Relaxed structures from a DFT study of gaseous BMe3(thf); name: trimethyl(tetrahydrofuran)boron

They can include metastable forms and fragments. An ion may have rearranged or come apart. Learned potentials proposed many of the starting structures.

The neutral form of BMe3(thf) (1 B, 7 C, 17 H and 1 O atoms, singlet), relaxed in ωB97X-D3(BJ):
26
pbc="F F F"
B -0.898 0.72 -0.736
C -1.496 -0.155 -1.945
H -2.322 0.412 -2.411
H -1.926 -1.127 -1.646
H -0.757 -0.344 -2.743
C -1.807 0.807 0.592
H -1.314 1.306 1.445
H -2.194 -0.164 0.947
H -2.695 1.419 0.356
C -0.203 2.098 -1.192
H 0.233 2.69 -0.369
H -0.978 2.737 -1.651
H 0.576 1.955 -1.961
C 2.178 -0.809 1.328
C 1.031 -1.81 1.478
C 0.271 -1.635 0.169
O 0.511 -0.262 -0.231
C 1.485 0.358 0.641
H 2.971 -1.221 0.683
H 2.632 -0.515 2.286
H 0.389 -1.53 2.329
H 1.368 -2.846 1.629
H -0.811 -1.784 0.26
H 0.658 -2.283 -0.634
H 2.142 0.978 0.017
H 0.953 1.002 1.358

The cation of BMe3(thf) (1 B, 7 C, 17 H and 1 O atoms, charge +1, doublet), relaxed in ωB97X-D3(BJ):
26
pbc="F F F"
B -0.671 0.861 -0.523
C 0.857 2.29 0.099
H 0.814 2.156 1.183
H 1.729 1.897 -0.43
H 0.389 3.188 -0.312
C -1.87 1.429 0.319
H -2.171 2.419 -0.054
H -2.739 0.761 0.167
H -1.706 1.51 1.403
C -0.526 1.015 -2.08
H -0.877 2.003 -2.408
H -1.197 0.27 -2.55
H 0.476 0.853 -2.5
C 1.491 -2.109 0.408
C 0.285 -2.304 1.331
C -0.34 -0.924 1.385
O -0.056 -0.371 0.033
C 0.957 -1.197 -0.679
H 2.322 -1.625 0.945
H 1.863 -3.053 -0.014
H 0.565 -2.651 2.335
H -0.425 -3.029 0.904
H -1.427 -0.91 1.515
H 0.144 -0.25 2.107
H 0.419 -1.724 -1.478
H 1.693 -0.507 -1.107

The neutral form of BMe2(thf) (1 B, 6 C, 14 H and 1 O atoms, doublet), relaxed in ωB97X-D3(BJ):
22
pbc="F F F"
B -1.209 1.002 -0.371
C -0.517 1.098 -1.807
H -1.158 1.703 -2.47
H -0.405 0.114 -2.314
H 0.477 1.578 -1.819
C -2.64 0.332 -0.189
H -3.395 0.922 -0.736
H -2.972 0.285 0.862
H -2.705 -0.698 -0.601
C 1.425 -1.496 0.919
C 2.138 -0.182 0.584
C 1.089 0.855 0.953
O -0.183 0.213 0.658
C 0.002 -1.221 0.454
H 1.86 -2.37 0.414
H 1.449 -1.681 2.005
H 3.077 -0.042 1.14
H 2.36 -0.129 -0.493
H 1.09 1.092 2.028
H 1.127 1.786 0.375
H -0.779 -1.737 1.026
H -0.134 -1.425 -0.618

The cation of BMe2(thf) (1 B, 6 C, 14 H and 1 O atoms, charge +1, singlet), relaxed in ωB97X-D3(BJ):
22
pbc="F F F"
B -1.127 0.628 -0.625
C -0.87 2.015 -1.273
H -1.815 2.55 -1.439
H -0.422 1.86 -2.274
H -0.186 2.673 -0.716
C -2.465 -0.158 -0.579
H -3.17 0.225 -1.331
H -2.941 0.014 0.406
H -2.375 -1.247 -0.705
C 1.296 -1.355 1.458
C 2.238 -0.614 0.504
C 1.404 0.557 0.024
O 0.012 -0.007 0.007
C -0.035 -1.319 0.736
H 1.611 -2.39 1.647
H 1.226 -0.836 2.426
H 3.155 -0.264 0.997
H 2.528 -1.255 -0.343
H 1.381 1.4 0.727
H 1.616 0.901 -0.993
H -0.92 -1.288 1.381
H -0.14 -2.091 -0.037

The anion of BMe2(thf) (1 B, 6 C, 14 H and 1 O atoms, charge -1, singlet), relaxed in ωB97X-D3(BJ):
22
pbc="F F F"
B -0.262 1.627 -1.154
C -0.519 2.492 -2.481
H -0.858 3.537 -2.28
H -1.373 1.974 -2.974
H 0.297 2.522 -3.22
C -1.362 2.049 -0.061
H -1.023 3.047 0.301
H -1.47 1.41 0.832
H -2.375 2.204 -0.502
C 1.76 -1.505 0.639
C 0.794 -0.721 1.553
C -0.53 -1.476 1.395
O -0.176 -2.813 1.025
C 0.892 -2.649 0.093
H 2.118 -0.859 -0.179
H 2.625 -1.896 1.201
H 1.134 -0.731 2.602
H 0.695 0.317 1.197
H -1.135 -1.533 2.314
H -1.127 -1.012 0.589
H 1.415 -3.615 0.007
H 0.481 -2.369 -0.896
